AgAuI2 (#194) by r2SCAN => average ε_∞ 4.918, n_∞ (orientational average) 2.217